r2SCAN+rVV10 predicts that the reaction MoO2Cl2 → MoO2Cl* + Cl* at a full inhibitor layer of benzenethiol (bound by PhSH → C6H5S* + ½ H2; 2.0 per nm²) on bare Mo(110) surface (1.54 nm² periodic slab model) (remark: the inhibitors move aside, over an unknown barrier) has a transition-state Bader charge of the reacting Cl atom of -0.64 e.
r2SCAN+rVV10 gives the reaction RuO4 → RuO3(Cl)* + O* (insertion of its Ru=O into the surface's bond to Cl, with what it took from the surface in brackets, in which further bonds part too) on Cu(100)-c(2×2)-Cl (fourfold hollow sites) (1.01 nm² periodic slab model) (remark: the saddle may be that of another motion) a transition-state Bader charge of the reacting Cl atom of -0.56 e, a transition-state Bader charge of the reacting Ru atom of 2.12 e and a transition-state Bader charge of the reacting O atom of -0.97 e.
r2SCAN+rVV10 gives the reaction Ru(tmm)(CO)3 → Ru(tmm)(CO)2* + CO (Ru(tmm)(CO)3 = tricarbonyl(trimethylenemethane)ruthenium) on β-Si3N4(0001) with 6.0 Cl and 6.0 NH per nm² (1.50 nm² cell) a transition-state Bader charge of the reacting Cl atom of -0.79 e, a transition-state Bader charge of the reacting Ru atom of 0.83 e and a transition-state Bader charge of the reacting C atom of 1.16 e.
r2SCAN+rVV10 gives the reaction MoO2Cl2 → MoO2Cl* + Cl* on bare β-Mo2N(001) (1.44 nm² cell) (remark: its electronic state is in doubt; r2SCAN+rVV10's magnetism here may be an artefact; the slab has a lower form) a transition-state Bader charge of the reacting Cl atom of -0.65 e.